Computed values

RbNa2AlF6 (space group #14) | DFT (r2SCAN) | band gap Eg neglecting spin-orbit coupling (r2SCAN): 7.33 eV
Zr3Rh2Zn (space group #123) | DFT (r2SCAN) | L* (CIELAB colour): 80 | CIELAB a*: -1 | CIELAB yellow-blue coordinate b*: 14 | chroma C*: 14
Ag3Zn5 (space group #65) | DFT (r2SCAN) | C11: 112 GPa | C12: 101 GPa | C13: 102 GPa | C22: 170 GPa | C23: 41.3 GPa | C33: 173 GPa
Hf4NbGa3 (space group #140) | DFT (r2SCAN) | Nb NQCC (absolute value): 60.8 MHz | highest zero-field quadrupole resonance frequency of the Nb nuclei: 10.1 MHz
KCa2TcN4 (space group Pmn21) | DFT (r2SCAN) | band gap Eg neglecting spin-orbit coupling (r2SCAN): 2.62 eV
NbCrSi4 (space group #12) | DFT (r2SCAN) | average interband dielectric loss factor ε″ over the 800–2500 nm band: 15
ScAu3Al7 (space group #167) | DFT (r2SCAN) | V/N: 17.4 A^3/atom
Hf3Co2 (space group #12) | DFT (r2SCAN) | total spin mag. moment incl. SO coupling: 0.27 μB per formula unit